F13Ti3Tl4 (C2, No. 5) was studied in r²SCAN+U, where its computed VBM–CBM gap equals 1.8 eV.
Within HSE06, sodium trichloride (P212121, No. 19) is found to have a computed VBM–CBM gap of 4.1 eV.
CaNi2Si2 (I4/mmm, No. 139) was studied in r²SCAN+rVV10, where its computed VBM–CBM gap equals 0.0 eV.
Al4Se8TcZn (P-4, No. 81) was studied in r²SCAN+rVV10, where its computed VBM–CBM gap equals 1.5 eV.
Within HSE06, AlTe3Th (R-3, No. 148) is found to have a computed VBM–CBM gap of 1.2 eV.
Within PBEsol, BiPbTi6 (Pm-3, No. 200) is found to have a computed VBM–CBM gap of 0.0 eV.
B5Li3Na2O10 (P21/c, No. 14) was studied in HSE06, where its computed VBM–CBM gap equals 7.2 eV.
RbTaF6 (R-3) was studied in HSE06, where its computed VBM–CBM gap equals 8.6 eV.
Within HSE06, K4ZnAs2 (R-3m) is found to have a computed VBM–CBM gap of 1.3 eV.
Within HSE06, AsLu2S2Tl (P-3m1, No. 164) is found to have a computed VBM–CBM gap of 1.3 eV.
Within r2SCAN, B8CoV (P2/m, No. 10) is found to have a computed VBM–CBM gap of 0.0 eV.
Within an optimally tuned hybrid with spin-orbit coupling, thortveitite-type indium disilicate is found to have a computed VBM–CBM gap of 6.1 eV.
ILaP (P21/c, No. 14) was studied in HSE06, where its computed VBM–CBM gap equals 1.6 eV.
AgBK2Se4 (P-1, No. 2) was studied in r²SCAN+rVV10, where its computed VBM–CBM gap equals 1.7 eV.
IrTeBr (P-3m1) was studied in HSE06, where its computed VBM–CBM gap equals 1.6 eV.
lutetium oxybromide (P4/nmm, No. 129) was studied in HSE06, where its computed VBM–CBM gap equals 5.6 eV.
Within HSE06, Br7Nb3 (I4/mmm, No. 139) is found to have a computed VBM–CBM gap of 0.5 eV.
Within HSE06, P3YZn3 (P63/mmc, No. 194) is found to have a computed VBM–CBM gap of 0.9 eV.
Within r²SCAN+rVV10, lutetium(III) selenide (Pnma, No. 62) is found to have a computed VBM–CBM gap of 1.1 eV.
CsBaBiThO6 (F-43m) was studied in HSE06, where its computed VBM–CBM gap equals 3.2 eV.
LiFe(TeO3)2 (P3) was studied in r²SCAN+U, where its computed VBM–CBM gap equals 2.6 eV.
Within G0W0 with spin-orbit coupling, Br2CdO4Pb3 (I-4m2, No. 119) is found to have a computed VBM–CBM gap of 1.3 eV.
aluminum potassium sulfate (P-3, No. 147) was studied in GW (G0W0@r²SCAN), where its computed VBM–CBM gap equals 9.9 eV.
Within HSE06, F3KPb (R3c, No. 161) is found to have a computed VBM–CBM gap of 5.4 eV.